[PBE+D3(BJ)] Sn2SSe3 (P-3m1), +0.5% biaxial strain in the (0001) plane: electron effective mass m* = 0.28 m_0
[PBEsol] rhombohedral ordered PbZr0.5Ti0.5O3 (R3m), ε_biax = -1.6% in the (0001) plane: electron effective mass m* = 1.07 m_0
[mBJ] hexagonal B2NP (P-6m2): electron effective mass m* = 0.17 m_0
[revPBE] AlPO4 (I-4): electron effective mass m* = 0.57 m_0
[rVV10] trigonal MgGe2HfO5 (P3m1): electron effective mass m* = 0.65 m_0
[PBEsol] monoclinic VLi7As4 (C2/c), [100], [010] shear strain component = +3.6%: electron effective mass m* = 1.59 m_0
[r²SCAN] monoclinic VNbTa2O10 (Pm) (remark: doubtful): electron effective mass m* = 1.98 m_0
[PBEsol] rhombohedral Fe2BiAlO6 (R3), under uniaxial strain of +3% in the [0001] direction, other dimensions fixed: electron effective mass m* = 1.71 m_0
[r²SCAN] rhombohedral ordered PbZr0.5Hf0.5O3 (R3m), under uniaxial strain of +1.6% in the [0001] direction, other dimensions fixed: electron effective mass m* = 0.37 m_0
[PBE+D3] hexagonal Al5C3N (P6_3/mmc): electron effective mass m* = 0.34 m_0
[RPBE] trigonal MgPbSeTe (P3m1): electron effective mass m* = 0.42 m_0
[PBEsol] K3NaTe2O6 (P-3), -3.6% biaxial strain in the (0001) plane: electron effective mass m* = 1.14 m_0